Computed values

compound; symmetry; method; remark; excess enthalpy over a mechanical mixture of Fm-3m Li2NaPb and Fm-3m Li2NaHg [meV atom⁻¹]
Li4Na2HgPb; #123; GGA-PBEsol; doubtful: the cell and its end members may not have kept one structure; -1.782